Calculated properties

At the PET-MAD-S 1.6 (machine-learned potential) level, CdHg2Te3 (space group I-4m2) shows a volume of 35 Å³/atom.

At the AK13 level, Ga2AlNP2 (space group Imm2) (at 8 GPa) shows a calculated smallest direct gap of 1.244 eV.

According to WC, FeNi5 (space group P-6m2) has a net moment of 0.9 μB/atom.

According to r²SCAN, strontium titanium trioxide (SrTiO3) (space group R-3) has a static permittivity of 17. In the lab, SrTiO3 (cubic, Pm-3m) shows a static permittivity of 300.

At the r²SCAN level, TiMoCAs (space group P63mc) shows a resistivity from phonons at 300 K (in the basal plane) of 39.40 μΩ cm, a resistivity from phonons at 300 K (along c) of 31.91 μΩ cm, an electron-phonon coupling constant λ of 0.676 and an electrons' mean free path at 300 K of 3.463 nm.

According to HSE06, CaCu2Sn2 (space group C2/m) (uniaxial strain ∥ [001]: -1%) has a density of states within about 0.2 eV of the Fermi level of 0.285 states/eV per atom.

At the r²SCAN level, CaAlSi (space group Cmcm) shows an energy of formation of -0.4 eV/atom.

At the PBEsol level, BaCrNiAs2 (space group I-4m2) (P = 8 GPa) shows a density of states within about 0.2 eV of the Fermi level of 0.528 states/eV per atom, a spin polarisation near the Fermi level of 25.52 % and a largest spin moment on one atom of 1.828 μB.

At the PET-OMat-S (machine-learned potential) level, Ti5Cu3 (space group P-4m2) shows a lowest optical phonon at the zone centre (negative if imaginary) of 119.2 cm⁻¹.

According to rVV10, ZnWS4 (space group C2/c) has an energy of formation of -0.5 eV/atom.

At the r²SCAN level, Li2AgPSe3S (space group Cm) shows a static permittivity of 8.

According to r²SCAN, Hg3Zn3Se3STe2 (space group Cm) has a mean distance from Se to its 4 nearest neighbours of 2.615 Å and a mean distance from S to its 4 nearest neighbours of 2.483 Å.

According to HISS, Tl2ZrF6 (space group P-3m1) (+3% equibiaxial strain in (0001)) has a calculated band gap of 6.5 eV.

According to r²SCAN, SrMgZnN2 (space group I4mm) has a lattice constant a of 3.626 Å, a lattice constant c of 12.30 Å, a density of 4.216 g/cm³ and a mean distance to the nearest neighbour of 1.997 Å.

At the r2SCAN+SOC level, TaMo2Si2C5 (space group P3m1) shows a volume of 12 Å³/atom.

According to PBEsol, Na2BeGeSe2S2 (space group C2) has a highest zone-centre vibration of the computed cell of 558.9 cm⁻¹, an energy of mixing from Na2BeGeSe4 and Na2BeGeS4 in the I-4 structure of 3.829 meV/atom and a hole mass (harmonic mean over directions) of 0.535 m_e.

According to PET-MAD-S 1.6+D3(BJ) (machine-learned potential), Cd2AsAt (space group I-42d) has an elastic constant C44 of 9.51 GPa, a highest zone-centre vibration of the computed cell of 252.2 cm⁻¹, a Poisson's ratio (Hill average) of 0.395, a longitudinal speed of sound in a polycrystal of 2.626 km/s, a transverse speed of sound in a polycrystal of 1.095 km/s and an elastic Debye temperature of 113.5 K.

At the HSE06 level, Sr2Pd2FeRuGe4 (space group C222) (remark: doubtful: the cell isn't fully relaxed) shows a calculated band gap of 0.0 eV.

According to PBEsol, ScZn3InO6 (space group R3m) (P = 8 GPa) has a lowest optical phonon at the zone centre (negative if imaginary) of 50.07 cm⁻¹, a mean electronic relative permittivity of 4.622 and a long-wavelength refractive index (mean over directions) of 2.150.

At the PET-OMat-S (machine-learned potential) level, Li4CaN2 (space group R-3m) shows an energy of formation of -0.3 eV/atom.

At the HISS+SOC level, Ba2SrCa3Mg6 (space group C2/m) shows a volume of 36 Å³/atom.

According to HSEsol, Al7P2As3Sb2 (space group R3m) has a calculated band gap of 1.0 eV.

According to PBEsol, Y2RuMg (space group P4/mmm) has an elastic Debye temperature of 256.6 K.

According to r²SCAN, niobium monoselenide (NbSe) (space group P-6m2) (cell parameters taken from NbS) has a mean distance to the nearest neighbour of 2.525 Å and a mean distance from the Se site to its 6 nearest neighbours of 2.525 Å.